First-principles data

rubidium lead manganese chloride RbPbMn$_2$Cl$_8$ (space group P$\bar{3}$) by r²SCAN+U+rVV10 => magnetization 0.31 T
intermetallic WCr$_3$ (space group Fm$\bar{3}$m) by DFT-r2SCAN => magnetization 0.014 T, P(E$_F$) 17 %
intermetallic BaSrCa$_2$Cu (space group P4/mmm) by DFT-r2SCAN => magnetization 0.009 T, P(E$_F$) 1 %
vanadium cobalt boride VCo$_{10}$B$_3$ (space group Fm$\bar{3}$m) by DFT-r2SCAN => magnetization 0.91 T, P(E$_F$) -29 %
intermetallic Y$_3$Fe$_3$Bi (space group P6$_3$/m) by DFT-r2SCAN => magnetization 0.44 T, P(E$_F$) -25 %
francium rubidium ytterbium chloride Fr$_2$RbYbCl$_6$ (space group Fm$\bar{3}$m) by r²SCAN+rVV10 => magnetization 0.033 T
intermetallic MoFe$_2$ (space group Fd$\bar{3}$m) by DFT-r2SCAN => magnetization 1.59 T, P(E$_F$) 31 %
Eu3NbO7 (space group P-1) by DFT-r2SCAN => magnetization 1.38 T